optB86b-vdW on r2SCAN geometries run on Mo₂N [I4₁/amd], Si solute, element-rich limits at μi = μi(pure element) or where a vacancy formation energy reaches zero, other compounds neglected (remark: the same calculation in r2SCAN missed its lab check; the host's order may not be its lowest; the perfect host can distort, which makes this less sure; may not be converged with the cell's size; this route is in doubt) finished: equilibrium activation energy of diffusion by Mo vacancies, from its most stable site (Mo-rich) = 2.62 eV, equilibrium activation energy of diffusion by Mo vacancies, from its most stable site (N-rich) = 2.37 eV